Computed values

compound, case, theory, remark, avg. bond length (stretching bonds) [Å], Cartesian harmonic force constant k coupling the two atoms along their bond [eV/Å²], relative weight of the specified vibration in the band [%]
α-cristobalite SiO2(101) surface with 4.9 single silanol groups per nm², "band of the Si-O stretch of OH bonded to Si (mixed with the bend of OH bonded to Si; the lower in wavenumber of 2 such; one mode per cell) at the reacting site after the step O-HfCl2(OH)* + H2O → O-HfCl(OH)2* + HCl (earlier: HfCl4 binds at O-H and loses Cl as HCl, then H2O replaces the grafted group's Cl with OH, releasing HCl), 1.6 nm² per periodic cell", r2SCAN+rVV10, the product may have lower forms, 1.614, 28.0, 46